First-principles data

1. RuSi37 in No. 146: r²SCAN volume per atom 20.1 Å^3/atom